First-principles data

Ba3Se2S [C2/c, #15]; r²SCAN and r²SCAN+rVV10; static k value 12.3
La4N2S3 [Pnnm, #58]; r²SCAN; static k value 19.3
SrB5O7F3 [Cmc21, #36]; r²SCAN; static k value 4.8
layered monoclinic germanium(IV) selenide; r²SCAN and r²SCAN+rVV10; static k value 7.7